Simulation summary

| Crystal | Symmetry | Case | Theory | DOS at EF [states/(eV atom)] |
|---|---|---|---|---|
| cubic ruthenium aluminide | Pm-3m | nickel atoms randomly occupying ruthenium lattice sites, Ru-site fraction 6%, overall site fraction 2.8/100 | DFT-PBEsol | 0.76 |
| tetragonal copper dialuminide | I4/mcm | niobium atoms randomly occupying aluminum lattice sites, Al-site fraction 9%, overall site fraction 6.2/100 | DFT-PBEsol | 0.38 |